DD-PBE0 on HSE06 geometries gives interstitial N in 4H-SiC (P63mc) (4H polytype, charge +2, spin 1/2, about Cs symmetry, nucleus: C with 1 N at 1.27 Å and 2 Si at 1.90 Å, 1.27 Å from the atom with the most spin) an isotropic ¹³C hyperfine coupling a of -23.3 MHz, an axial ¹³C hyperfine coupling b (A∥ = a + 2b) of 20.7 MHz and a net spin on the atom (in its Voronoi cell) of 0.158 electrons.
PBEsol on HSE06 geometries predicts that a pair made of a single vacancy and a substitutional N atom in C (Fd-3m) (charge -2, spin 1/2, about Cs symmetry, nucleus: C with 4 C at 1.49 to 1.55 Å, 1.49 Å from the atom with the most spin, mean of 2 alike) has an isotropic ¹³C hyperfine coupling a of -11.1 MHz, an axial ¹³C hyperfine coupling b (A∥ = a + 2b) of 0.84 MHz and a net spin on the atom (in its Voronoi cell) of 0.000 electrons.